DFT results

In2 Se3 in Cc, temperature: 600, bands: hse06, carriers: holes, doping: 19
functional: strained cells' stresses (r²SCAN+rVV10)
longitudinal elastic constant c_l (input to AMSET): 48 GPa

tetradymite (Bi₂Te₂S)
functional: strained cells' stresses (r²SCAN+rVV10)
longitudinal elastic constant c_l (input to AMSET): 55 GPa

skutterudite Rh₂Ge₃Se₃, temperature: 600, carriers: holes, doping: 19
functional: DFT (r2SCAN)
longitudinal elastic constant c_l (input to AMSET): 201 GPa

Cu2 Ge1 S2 Se2 Zn1 in C2
functional: strained cells' stresses (r²SCAN)
longitudinal elastic constant c_l (input to AMSET): 120 GPa

Cd1 Ge1 O3 in C2/c
functional: strained cells' stresses (r²SCAN)
longitudinal elastic constant c_l (input to AMSET): 162 GPa

pyrochlore In₂Ge₂O₇
functional: strained cells' stresses (r²SCAN)
longitudinal elastic constant c_l (input to AMSET): 359 GPa

Cd1 In1 Sb1 Te1 in Pca2₁, temperature: 600, bands: hse06, carriers: holes, doping: 19
functional: strained cells' stresses (r²SCAN+rVV10)
longitudinal elastic constant c_l (input to AMSET): 66 GPa

In1 Rb1 Te2 in I4/mcm
functional: strained cells' stresses (r²SCAN+rVV10)
longitudinal elastic constant c_l (input to AMSET): 38 GPa

Hg1 Rb2 Sn1 Te4 in I4̄2m
functional: strained cells' stresses (r²SCAN+rVV10)
longitudinal elastic constant c_l (input to AMSET): 36 GPa

Cu2SiS3 in Cmc21
functional: strained cells' stresses (r²SCAN+rVV10)
longitudinal elastic constant c_l (input to AMSET): 145 GPa

SiTeS in P21/c
functional: strained cells' stresses (r²SCAN+rVV10)
longitudinal elastic constant c_l (input to AMSET): 24 GPa

Al2 As1 P1 in R3m
functional: strained cells' stresses (r²SCAN)
longitudinal elastic constant c_l (input to AMSET): 147 GPa

Ag1 Ga1 Mg2 Se4 in Pmn2₁, temperature: 900, bands: hse06, carriers: holes, doping: 19
functional: strained cells' stresses (r²SCAN+rVV10)
longitudinal elastic constant c_l (input to AMSET): 77 GPa

Ca6 F1 N1 Sn2 in Fm3̄m, temperature: 600, bands: hse06, carriers: holes, doping: 19
functional: strained cells' stresses (r²SCAN)
longitudinal elastic constant c_l (input to AMSET): 108 GPa

chalcopyrite AgAlSe₂
functional: strained cells' stresses (r²SCAN)
longitudinal elastic constant c_l (input to AMSET): 83 GPa

half-Heusler YNiSb, temperature: 600, carriers: electrons, doping: 19
functional: strained cells' stresses (r²SCAN+rVV10)
longitudinal elastic constant c_l (input to AMSET): 186 GPa

BaSrMgP2 in Cmc21, temperature: 900, bands: hse06, carriers: electrons, doping: 19
functional: strained cells' stresses (r²SCAN+rVV10)
longitudinal elastic constant c_l (input to AMSET): 84 GPa

Al2 Cu2 Se3 Te1 in C2
functional: strained cells' stresses (r²SCAN)
longitudinal elastic constant c_l (input to AMSET): 107 GPa

Ag2CdSiS4 in I-42m
functional: strained cells' stresses (r²SCAN)
longitudinal elastic constant c_l (input to AMSET): 86 GPa

cubic BAs in F-43m
functional: strained cells' stresses (r²SCAN)
longitudinal elastic constant c_l (input to AMSET): 324 GPa

chalcopyrite MgGeAs₂
functional: strained cells' stresses (r²SCAN+rVV10)
longitudinal elastic constant c_l (input to AMSET): 100 GPa

WSe2 in R3m
functional: strained cells' stresses (r²SCAN+rVV10)
longitudinal elastic constant c_l (input to AMSET): 100 GPa

BiGaO3 in Pcca
functional: strained cells' stresses (r²SCAN)
longitudinal elastic constant c_l (input to AMSET): 152 GPa

Sn1 Te1 in Pnma, temperature: 600, bands: hse06, carriers: electrons, doping: 19
functional: strained cells' stresses (r²SCAN+rVV10)
longitudinal elastic constant c_l (input to AMSET): 46 GPa